We ran PBEsol on rescaled r²SCAN geometries on H trapped at a vacancy of Si in orthorhombic ZrSi₂ in Cmcm (the lowest of the inequivalent Si sites, H next to 2 Zr and 2 Si, including the vacancy's formation, H taken from H2 gas, removed Si referred to the pure element) (remark: not checked against measurements) and found that its dissolution energy neglecting zero-point vibrations is 1.13 eV and its energy of solution corrected for zero-point vibrations using r2SCAN frequencies is 1.15 eV.
We ran PBEsol on r²SCAN geometries on aluminum interstitial in amorphous Si₂N₂O (charge +3, Fermi level at mid-gap, mean over cells' lowest sites) (remark: not checked against measurements; a learned potential made the glass; the guest binds to a flaw of the glass in some cells) and found that its solution energy with respect to elemental bulk Al is 2.36 eV and its solution energy referenced to the isolated Al atom is -1.45 eV.